DFT results

With the DFT code (rVV10), we obtain for CAN-type SiO2 at 480 K and 6 bar (10% SF6 in N2) a selectivity of 605.